Computed values

r²SCAN run on amorphous InGaZnO4 generated with a cooling rate of 270 K/ps, O atom (bonded to 2 Ga and 1 Zn; 2.82 Å from the defect) at interstitial H (charge -1; as H on metal; nearest metals Ga at 1.7 Å, In at 2.0 Å, In at 2.7 Å, Ga at 3.1 Å and Ga at 3.1 Å) (remark: such values missed their lab check; a learned potential made the glass; usually not the lowest form at this charge; the sign means little, as η is near 1) finished: ¹⁷O quadrupole coupling C_Q (eQV_zz/h) = -4.22 MHz, quadrupolar asymmetry parameter η_Q = 0.90
r2SCAN on r2SCAN+rVV10 geometries run on SiO2 (amorphous, Si-CH3 coverage 4.1 nm⁻²), intact adsorbed MeSO3H, adsorption density 0.69 nm⁻² (remark: one small patch, and a learned potential made the glass) finished: change in the vacuum energy level from the adsorbate-free to the adsorbate-covered surface = 0.47 eV
r²SCAN run on P at the (10-12)[1-210] symmetric tilt grain boundary in hcp Ru, dopant on Ru site, 5.84 dopant atoms/nm² finished: nearest-neighbour P–Ru spacing (minimum) = 2.39 Å, shortest phosphorus-phosphorus distance = 2.70 Å, net Bader charge of the P solute atom = -0.17 e, expansion normal to the boundary relative to the clean boundary = -0.27 Å